First-principles data

free-standing HfO2 slab (parent phase: antipolar orthorhombic Pbca, orientation: (201), cation layers: 8), hkl in the 10.0 × 5.2 × 5.0 Å cell setting, 6 H2O/74 Å² adsorbed on each face | r2SCAN+rVV10 (remark: not checked against measurements) | mean net charge (Bader) on surface H2O with no bonded cation neighbours 0.01 e | ⟨d_M–H2O⟩ for 1-coordinate surface H2O 2.23 angstrom | mean QTAIM charge of surface H2O with 1 nearest-neighbour cation 0.01 e
free-standing Al2O3(-201) (θ parent phase, C2/m, thickness of 6 cation layers), 2×1 slab supercell, top and bottom each binding 4 H2O per 41 Å² cell, (hkl) in the 11.8 × 2.9 × 5.6 Å setting | r2SCAN+rVV10 (remark: not checked against measurements) | mean net charge (Bader) on surface H2O with no bonded cation neighbours 0.00 e